As3 Cs1 O8 [C2/c, #15], positive charge carriers (holes)
functional: HSE06 + SOC
Seebeck coefficient at 900 K and a carrier concentration of 1e+18 cm⁻³: 741 μV/K
Seebeck coefficient at 900 K and a carrier concentration of 1e+19 cm⁻³: 542 μV/K
Seebeck coefficient at 900 K and a carrier concentration of 1e+20 cm⁻³: 344 μV/K
Seebeck coefficient at 900 K and a carrier concentration of 1e+21 cm⁻³: 147 μV/K

Ag2CdSiSe3S [Cm]
functional: r2SCAN and r2SCAN+rVV10
remark: signs depend on the cell's orientation
ionic Pockels tensor component r<sub>51</sub>^ion: 1.47 pm/V
ionic Pockels tensor component r<sub>13</sub>^ion: 1.15 pm/V
ionic Pockels tensor component r<sub>23</sub>^ion: -1.02 pm/V
ionic Pockels tensor component r<sub>42</sub>^ion: -0.98 pm/V
ionic Pockels tensor component r<sub>11</sub>^ion: 0.10 pm/V
ionic Pockels tensor component r<sub>31</sub>^ion: -0.11 pm/V

Cd1 Ge2 O5 [P-1, #2]
functional: DFT (r2SCAN)
cell volume per atom: 11.2 Å³/atom

half-Heusler ZrCoAs, at 300 K
functional: DFT (r2SCAN)
heat-carrier mean free path (median): 39 nm
median v<sub>g</sub> (heat carriers): 3.1 km s⁻¹
thermal-conductivity-weighted median phonon lifetime: 13 ps

Ge1 O6 S2 [P2<sub>1</sub>/c, #14], conduction-band electrons
functional: HSE06 + SOC
Seebeck coefficient at 300 K and a carrier concentration of 1e+18 cm⁻³: -432 μV/K
Seebeck coefficient at 300 K and a carrier concentration of 1e+19 cm⁻³: -239 μV/K
Seebeck coefficient at 300 K and a carrier concentration of 1e+20 cm⁻³: -83 μV/K

Ba4 O1 Rb1 Sb3 [I4/mcm, #140]
functional: r2SCAN+rVV10
maximum phonon frequency: 327 cm^-1
maximum longitudinal phonon frequency at the Gamma point: 325 cm^-1
centroid of the phonon DOS: 106 cm^-1
first-moment Debye temperature: 203 K
largest phonon band gap: 99 cm^-1
zero-point vibrational energy (ZPVE): 19.7 meV per atom

B3 V2 [Cmcm, #63]
functional: DFT (r2SCAN)
temperature coefficient of resistance (TCR) at 300 K: 0.49 % per K
ρ(77 K): 0.48 micro-ohm cm
8 nm wire resistivity at 300 K along the best of three axes: 20 micro-ohm cm
electronic mean free path λ at T = 300 K weighted by contribution to the current: 8.7 nm
Drude relaxation time at 300 K: 18 fs
electronic contribution to the thermal conductivity at 300 K (Wiedemann–Franz law): 56 W/m-K

B2 Ca1 O6 Pt1 [R-3, #148]
functional: DFT (r2SCAN)
average Ca vibrational frequency ω<sub>av</sub>: 218 cm^-1
average Pt vibrational frequency ω<sub>av</sub>: 203 cm^-1
average B vibrational frequency ω<sub>av</sub>: 893 cm^-1
average O vibrational frequency ω<sub>av</sub>: 536 cm^-1

Al6 Mo1 O16 Sr4 [I-4m2, #119], positive charge carriers (holes)
functional: r2SCAN + SOC
Seebeck coefficient at 300 K and a carrier concentration of 1e+18 cm⁻³: 573 μV/K
Seebeck coefficient at 300 K and a carrier concentration of 1e+19 cm⁻³: 376 μV/K
Seebeck coefficient at 300 K and a carrier concentration of 1e+20 cm⁻³: 189 μV/K
Seebeck coefficient at 300 K and a carrier concentration of 1e+21 cm⁻³: 58 μV/K

Ba1 Ca1 Fe4 O8 [P-31m, #162]
functional: PBEsol+U
strongest IR peak position: 592 cm^-1
maximum IR mode intensity: 3213 km/mol
infrared intensity sum: 8787 km/mol
highest polar longitudinal optical phonon frequency: 809 cm^-1

F4 Mn1 V1 [Cmmm, #65]
functional: r2SCAN+U and HSE06
strongest IR peak position: 400 cm^-1
maximum IR mode intensity: 402 km/mol
infrared intensity sum: 1422 km/mol
highest polar longitudinal optical phonon frequency: 532 cm^-1

Cu1 F6 Ti1 [P-1, #2]
functional: r2SCAN and HSE06
highest polar longitudinal optical phonon frequency: 756 cm^-1